Simulation summary

compound  symmetry  method  mean S–neighbor distance (2 nearest neighbors) [Å]
AlGaS$_{3}$  No. 9  PBE  2.290